formula & system & functional & remark & result \\
\hline
clean W(110) & reaction MoF6 → MoF5* + F* at a full inhibitor layer of aniline (bound by aniline → C6H6N* + ½ H2; 2.0 per nm²), less one molecule per cell,, 1.48 nm² supercell, gas pressure 10 Pa & transition-state theory on rev-vdW-DF2//r2SCAN+rVV10 & not checked against measurements; from a constrained structure, not a true saddle; other bonds change too; with estimated vibrations & log10 kr (reverse reaction, kr in s⁻¹) at 400 °C 4.7; log10 of the reaction probability at 400 °C 0.0 \\
clean Ru(0001) & reaction SiH3(NiPr2) → SiH2(NiPr2)* + H* (SiH3(NiPr2) = (diisopropylamino)silane) at a full inhibitor layer of butanethiol (bound by BuSH → C4H9S* + ½ H2; 5.7 per nm²), less one molecule per cell,, 1.57 nm² supercell, gas pressure 10 Pa & transition-state theory on r2SCAN+rVV10 & not checked against measurements; from a constrained structure, not a true saddle; other bonds change too; the top may be a constrained point on the way into the layer; with estimated vibrations & log10 kr (reverse reaction, kr in s⁻¹) at 250 °C -7.4 \\
bare noncrystalline HfO2 & reaction Hf(NMe2)4 → Hf(NMe2)3* + NMe2* (Hf(NMe2)4 = tetrakis(dimethylamido)hafnium), 1.19 nm² supercell, gas pressure 10 Pa & transition-state theory on r2SCAN+rVV10 & this method missed its lab check on sticking probabilities; one patch of a glass that a learned potential made; other bonds change too & log10 kr (reverse reaction, kr in s⁻¹) at 250 °C 2.3; log10 of the reaction probability at 250 °C 0.0 \\